{"compound": "germanium", "space_group": "Fd-3m, No. 227", "system": "non-dissociated 60° dislocation, Burgers vector 1/2⟨110⟩, line along ⟨110⟩, glide plane (111), core structure: glide set, with a 5/7 ring and a single period, dipole array with cores 20 Å apart", "method": "dielectric-dependent r2SCAN hybrid on r2SCAN geometries", "remark": "not checked against measurements; the cell has little or no gap, so it may not be converged", "line energy of the dislocation, sum of core energy and elastic strain energy [eV/Å]": 1.051}
{"compound": "zinc telluride", "space_group": "F-43m, No. 216", "system": "Frank partial bounding an extrinsic stacking fault, Burgers vector 1/3⟨111⟩, line along ⟨110⟩, fault plane (111), lowest core structure found, dipole array with cores 22 Å apart", "method": "HSE06 on r2SCAN geometries", "remark": "not checked against measurements", "total energy per unit length of dislocation line, E_core + Eel + ESF, Te/Zn core average [eV/Å]": 0.769}
{"compound": "InN", "space_group": "P63mc", "system": "threading screw (c-type) dislocation, Burgers vector [0001], line along [0001], core structure: double 6 ring, with its middle columns unbonded, dipole array with cores 21 Å apart", "method": "HSE06 on r2SCAN geometries", "remark": "not checked against measurements; the cell has little or no gap, so it may not be converged", "line energy of the dislocation, sum of core energy and elastic strain energy [eV/Å]": 2.848}
{"compound": "indium monoarsenide", "space_group": "F-43m, No. 216", "system": "30° partial dislocation of Shockley type, Burgers vector 1/6⟨112⟩, line along ⟨110⟩, glide plane (111), core structure: glide set, with its core atoms paired along the line, dipole array with cores 21 Å apart", "method": "HSE06 on r2SCAN geometries", "remark": "not checked against measurements; the cell has little or no gap, so it may not be converged", "total energy per unit length of dislocation line, E_core + Eel + ESF, As/In core average [eV/Å]": 0.313}
{"compound": "aluminum monophosphide", "space_group": "F-43m, No. 216", "system": "30° partial dislocation of Shockley type, Burgers vector 1/6⟨112⟩, line along ⟨110⟩, glide plane (111), core structure: glide set, with its core atoms paired along the line, dipole array with cores 19 Å apart", "method": "dielectric-dependent r2SCAN hybrid on r2SCAN geometries", "remark": "not checked against measurements", "total energy per unit length of dislocation line, E_core + Eel + ESF, Al/P core average [eV/Å]": 0.472}
{"compound": "boron monophosphide", "space_group": "F-43m, No. 216", "system": "perfect a/2⟨110⟩ edge dislocation with a ⟨110⟩ line on {001}, Burgers vector 1/2⟨110⟩, line along ⟨110⟩, glide plane (001), core structure: 5/7 ring, dipole array with cores 15 Å apart", "method": "dielectric-dependent r2SCAN hybrid on r2SCAN geometries", "remark": "not checked against measurements; the crystal between the cell's cores is strongly sheared", "average dislocation energy per unit length for the boron and phosphorus cores, core and elastic terms included [eV/Å]": 2.020}
{"compound": "carbon", "space_group": "Fd-3m, No. 227", "system": "perfect a/2⟨110⟩ edge dislocation with a ⟨110⟩ line on {001}, Burgers vector 1/2⟨110⟩, line along ⟨110⟩, glide plane (001), core structure: 5/7 ring, dipole array with cores 12 Å apart", "method": "r2SCAN meta-GGA", "remark": "not checked against measurements; the crystal between the cell's cores is strongly sheared", "line energy of the dislocation, sum of core energy and elastic strain energy [eV/Å]": 3.353, "coefficient of ln(R/rc) in the elastic energy per unit length [eV/Å]": 1.904, "ΔV/L of the dislocation [Å³/Å]": 2.5}
{"compound": "zinc monoselenide", "space_group": "F-43m, No. 216", "system": "30° partial dislocation of Shockley type, Burgers vector 1/6⟨112⟩, line along ⟨110⟩, glide plane (111), core structure: glide set, unreconstructed, dipole array with cores 19 Å apart", "method": "dielectric-dependent r2SCAN hybrid on r2SCAN geometries", "remark": "not checked against measurements", "total energy per unit length of dislocation line, E_core + Eel + ESF, Se/Zn core average [eV/Å]": 0.319}